Computed values

crystal & symmetry & method & remark & result \\
\hline
Dy2InSe & Cmcm & r2SCAN meta-GGA & - & volume per atom 26 Å3/atom \\
antiperovskite Ca3SnO & Pm-3m & r2SCAN meta-GGA & with most of the surface rearranged & elongation of the crystal's equilibrium form 1; equilibrium crystal shape (ECS) flatness 1; fraction of the Wulff shape covered by the predominant {hkl} family 51 %; weighted surface energy γ̄ (Wulff shape) 0.98 J m-2; formation energy of a 5 nm nanoparticle -1.638 eV/atom; Wadell sphericity of the Wulff polyhedron 0.96 \\